Simulation summary

crystal  symmetry  method  remark  hole effective mass (harmonic mean over directions) [mₑ]
ScAlO3  P21/m  r²SCAN+D3(BJ)  doubtful  2.259